Calculated properties

formula	symmetry	system	method	quadrupole coupling constant CQ(²⁷Al) [MHz]	net unpaired spin inside the atomic Voronoi polyhedron [electrons]
alpha-Al2O3	R-3c	F on O's site next to a vacancy of Al, charge 0, spin 1, about C1 symmetry, nucleus: Al with 6 O at 1.85 to 1.99 Å, 1.86 Å from the atom with the most spin	PBEsol on HSE06 geometries	-1.86	-0.003